Computed values

When an unsupported 8-cation-layer (101) slab cleaved from ferroelectric o-ZrO₂ (Pca21) (polar axis c, with 3 × (O replaced by 2 F) on each face per 37 Å² cell) is calculated with r2SCAN+rVV10 (remark: not checked against measurements; it may have no barrier to the lower form; only metastable), the effective coordination number in cation layer 1 (counted from the polarization's positive face) is 5.6, the effective coordination number in cation layer 2 (counted from the polarization's positive face) is 7.3, the effective coordination number in cation layer 3 (counted from the polarization's positive face) is 6.6, the effective coordination number in cation layer 4 (counted from the polarization's positive face) is 6.3, the effective coordination number in cation layer 5 (counted from the polarization's positive face) is 6.4 and the effective coordination number in cation layer 6 (counted from the polarization's positive face) is 6.9. When O at an interstitial site paired with a P atom occupying a Si lattice site in β-Si₃N₄ (charge -1) is calculated with DFT (r2SCAN), the Bader charge of N (one atom 5.6 Å from the defect's centre) is -2.32 e. When an In atom (bonded to 5 O; 2.71 Å from the defect) at an O vacancy (charge 0; the missing O was bonded to 1 In, 1 Ga and 1 Zn; nearest metals Zn at 1.5 Å, Ga at 1.7 Å, In at 2.7 Å, Zn at 3.2 Å and Zn at 3.4 Å) in amorphous oxide with a metal composition of In:Ga:Zn = 5:1:6 is calculated with HSE06 on r2SCAN geometries (remark: such values missed their lab check, which had only other elements; a learned potential made the glass; it may ionize in a larger cell), the quadrupole coupling C_Q of ¹¹⁵In is 264 MHz. We ran HSE06 on r2SCAN geometries on an O atom (bonded to 1 In, 1 Ga and 1 Zn at 1.88 to 2.06 Å) in underdense amorphous InGaZnO₄ of density 4.75 g/cm³ (defect-free, quenched sample 5) (remark: such values missed their lab check; a learned potential made the glass) and found that its quadrupole coupling C_Q of ¹⁷O is 5.00 MHz. We ran LAK ΔSCF on r2SCAN geometries on an O atom (neighbours Ga at 1.98 Å (which has 4 O), In at 2.18 Å (5 O), In at 2.27 Å (4 O), In at 2.53 Å (6 O); 2.58 Å from the defect) at an O vacancy holding one H (charge +1; as H on metal; the missing O was bonded to 1 In and 2 Ga; nearest metals Ga at 2.1 Å, In at 2.3 Å, Ga at 2.7 Å, Ga at 3.3 Å and In at 3.5 Å) in amorphous indium gallium oxide with an atomic In:Ga ratio of 3:1 (remark: not checked against measurements; a learned potential made the glass; without the cell's charged background, about 0.2 eV higher per unit of positive charge) and found that its core-level O 1s binding-energy shift (relative to its element's mean in the defect-free film) is -0.17 eV. We ran DFT (r2SCAN) on a Zn atom (bonded to 4 O; 2.27 Å from the defect) at interstitial H (charge -1; as H on metal; nearest metals Zn at 1.7 Å, In at 1.9 Å, Zn at 2.3 Å, Zn at 2.9 Å and Ga at 3.1 Å) in amorphous In-Ga-Zn oxide (In:Ga:Zn = 1:1:2) (remark: such values missed their lab check; a learned potential made the glass; usually not the lowest form at this charge; includes a lasting rearrangement of the glass) and found that its quadrupole coupling C_Q of ⁶⁷Zn is -28.3 MHz and its field-gradient asymmetry η is 0.82. We ran DFT (r2SCAN) on Gd-doped tetragonal (P42/nmc) Hf₀.₅Zr₀.₅O₂ with Gd on 6.25% of cation sites and compensating vacancies on 1.56% of O sites (clamped to the polar phase's (111) plane at -2% biaxial strain, in its own lowest orientation, one quasi-random Hf15Zr15Gd2O63 cell) (remark: not checked against measurements; the tetragonal cell is distorted, and is tetragonal only on average; 4f levels left out) and found that its calculated band gap (counting any defect levels) is 4.6 eV. When single Nb atom on freestanding 1H-MoS₂ monolayer with an S divacancy formed by removing the top and bottom S atoms of one column is calculated with r2SCAN+rVV10 (remark: not checked against measurements), the barrier to pass through the sheet from where it lands is 3.58 eV. We ran ωB97M-V/C-PCM//B3LYP-D4 on the reaction SiH₂(NH₂)(NHSiH₃) + H₃PO₄ → P(O)(OH)₂(OSiH₂NH₂) + SiH₃(NH₂) in aqueous solution (undissociated molecules at 1 mol/L in pure water, no explicit solvent) (remark: checked against only a few measurements) and found that its Gibbs energy of reaction at 25 °C is -36.0 kJ/mol. When Ni adatom on porous free-standing graphene lacking one six-atom ring, the 6 dangling-bond edge atoms each capped by one F is calculated with HSE06+rVV10 on r2SCAN+rVV10 geometries (remark: the same calculation in r2SCAN+rVV10 missed its lab check), the energy relative to the free atom (at the transition state for passing through) is 0.11 eV and the energy relative to an adatom on the pristine sheet (at the transition state for passing through) is 0.68 eV. We ran HSE06 on r2SCAN geometries on β-Ga2O3 (C2/m) with Sb on 4.17% of the Ga sites (1.6×10²¹ cm⁻³) (periodic array of neutral dopants, site beside 6 O, at the undoped r2SCAN lattice, site symmetry m, no spin-orbit coupling) (remark: not checked against measurements; another form is close in energy, and other methods may prefer it) and found that its band velocity relative to the undoped band's (corrected for the array's band folding, conduction band, at the level that one electron per dopant would reach) is 0.94, its spectral weight kept by the unfolded band (conduction band, at the level that one electron per dopant would reach) is 83 %, its share of the band on Sb (conduction band, at the level that one electron per dopant would reach) is 3.4 % and its share of the band on the replaced atom before doping (conduction band, at the level that one electron per dopant would reach) is 2.1 %. When Sr on Hf's site next to interstitial H in monoclinic HfO2 [P21/c] (net spin 1 μB at charge 0 and 0 μB at charge -1) is calculated with r2SCAN + one-dimensional multiphonon theory with HSE06 coupling (remark: one charge is never the lowest (negative U); the host also self-traps holes; from an extrapolated curve; near or past the s-wave limit, so it only shows fast capture; such values missed their lab check badly, and real capture can be far faster), the direct multiphonon capture cross-section at 300 K (hole capture at charge -1) is 6.3e-16 cm².